TiSiC2 (P3m1, trigonal), P3m1 site ordering, fraction of unlike pairs = 38%
functional: PET-OMAD-S (machine-learned potential)
E_form: -0.11 eV per atom

Ta2RuFe (P4/mmm, tetragonal)
functional: DFT-PBE
E_form: -0.26 eV per atom

PdAu3In (P3m1, trigonal)
functional: DFT-r2SCAN
E_form: -0.12 eV per atom

CsTaS3 (P63mc, hexagonal)
functional: DFT-PBE
remark: doubtful: it includes the strain energy of another functional's geometry
E_form: -1.36 eV per atom

WNbCSi (R3m, rhombohedral)
functional: MACE-MPA-0 (machine-learned potential)
E_form: -0.20 eV per atom

HgMnSSe (Cm, monoclinic)
functional: PET-OMat-S (machine-learned potential)
remark: doubtful
E_form: -0.29 eV per atom

ZrMn6Ga6 (Immm, orthorhombic)
functional: DFT-PBE
E_form: -0.20 eV per atom

PbCdSe2 (Pmn21)
functional: DFT-PBEsol
remark: doubtful: it includes the strain energy of another functional's geometry
E_form: -0.37 eV per atom

ordered Cd0.25Mg0.75S0.75Te0.25 (P3m1, trigonal)
functional: PET-OMAD-S (machine-learned potential)
E_form: -1.04 eV per atom

HfZrIrP (Pm, monoclinic)
functional: MACE-MPA-0 (machine-learned potential)
E_form: -1.09 eV per atom

Ag5NS4Cl2 (Amm2, orthorhombic)
functional: DFT-PBE
E_form: 0.04 eV per atom

TiWGe2 (Pmm2, orthorhombic)
functional: DFT-PBE
E_form: -0.12 eV per atom

CuSnO2 (P4mm, tetragonal)
functional: r2SCAN+D3(BJ)
E_form: -0.93 eV per atom

Co4Ga2O7 (P63/mmc, hexagonal)
functional: PBE+U
E_form: -1.63 eV per atom

SrCo3Rh4O12 (Im-3, cubic)
functional: PBE+U
E_form: -1.46 eV per atom

CoPdSi2 (P4/mmm)
functional: PET-OMat-S (machine-learned potential)
E_form: -0.29 eV per atom